First-principles data

Compound	Symmetry	Functional	Formation energy per atom [eV per atom]
Dy6Ni2Ga	Immm	r2SCAN	-0.39
SrRbGeCl₅	C2/c	r²SCAN+rVV10	-1.97
LaGeI	P3̄m1	r²SCAN+rVV10	-1.29
RhCoLa₆	R3̄	r2SCAN	-0.19